Simulation summary

According to DFT (PBEsol), Mg_Al in Ga3Al2ScAs6 [P31m] (1 in every 6 substituted) has an a-axis length of 7.041 Å, a lattice parameter c of 6.720 Å, an average distance from the dopant site to its 4 nearest neighbors of 2.575 Å and a change in cell volume per atom of 0.757 %.
At the DFT (PBEsol) level, Al5As2Sb3 [I-4m2] shows an a-axis length of 4.229 Å and a lattice parameter c of 29.81 Å.
According to DFT (PBE), Au_Zn (site 2 of 2) in Al3InZn2O8 [Cm] (1 in every 4 substituted) has an a-axis length of 17.47 Å, a b of 3.192 Å, a lattice parameter c of 5.547 Å, an average distance from the dopant site to its 4 nearest neighbors of 2.222 Å and a change in cell volume per atom of 2.032 %.
According to DFT (PBEsol), BaSrBi6 [P4/mmm] has an a-axis length of 5.006 Å, a lattice parameter c of 10.18 Å, a mass density of 9.625 g/cm³, an average nearest-neighbor distance of 3.534 Å and an average distance d_avg from Bi to the 12 nearest atoms of 3.560 Å.